Simulation summary

Compound  Case  Theory  Remark  Fraction of the conduction band edge state on antimony [%]  Ec(minority spin) − Ec(majority spin) [eV]
2H-WSe2:Sb (P63/mmc, 6.25% Se-site substitution, [Sb] = 2.0×10²¹ cm⁻³)  periodically doped bulk layered solid, neutral dopants, cell held at the pristine r2SCAN+rVV10 size and shape, no spin-orbit interaction  LAK on r2SCAN+rVV10 geometries  not checked against measurements  3.0  0.050